La$_2$NiGa$_8$ in No. 65, Si substituting for Ga (Si$_{Ga}$) (site 2 of 3), 1 in 24
functional: DFT-HSE06
electronic density of states near the Fermi level (within about 0.4 eV): 0.342 states/eV per atom

D022 VPd3 in I4/mmm, Ta substituting for V, 1 in 8
functional: DFT-HSE06
electronic density of states near the Fermi level (within about 0.4 eV): 0.435 states/eV per atom
near-E$_F$ spin polarization: 6.21 %
maximum local spin moment: 2.148 Bohr magnetons

Pd$_3$CuZn(001) slab in No. 63, 6.1 Å film
functional: MACE-MPA-0 (machine-learned potential)
surface formation energy: 1.34 J/m²

NbPd8 in I4/mmm, (100) surface, 16.5 Å film
functional: DFT-HSE06
WF: 4.69 eV

Ti$_4$VO$_8$ in No. 12, neutral Ti vacancy (Vac$_{Ti}$) (site 1 of 3), 26-atom cell
functional: GAM
remark: doubtful
net spin magnetic moment per cell: 4.004 Bohr magnetons

Sc$_2$GaAlN$_4$(010) slab in No. 12, 7.7 Å film
functional: DFT-HSE06
ionization energy: 4.43 eV

Cd2HgZnTe4 in R3m, Al substituting for Hg, 1 in 4
functional: DFT-PBEsol
remark: doubtful
substitutional energy: 0.11 eV

La$_6$SbBi$_3$As$_2$ in No. 5
functional: vdW-DF2
theoretical VBM–CBM gap: 0.00 eV

KGaH2 in Cmcm, (001) surface, 9.0 Å film
functional: r2SCAN-L
ionization energy: 2.92 eV

HfVTa$_4$Si$_4$ in No. 83
functional: MACE-MPA-0 (machine-learned potential)
mean atomic volume: 15.4 Å^3/atom

Mg$_3$La$_3$Cu$_3$As$_2$P$_4$ in No. 8
functional: WC
remark: doubtful: it includes the strain energy of another functional's geometry
ΔH$_{mix}$ relative to MgLaCuP$_2$ (P3m1) and MgLaCuAs$_2$ (P3m1): 1.408 meV per atom

Al$_3$N$_2$As in No. 186, neutral Al vacancy (V$_{Al}$) (next to 1 N), 48-atom cell, from the pure elements
functional: DFT-r2SCAN
formation energy E$_f$: -1.32 eV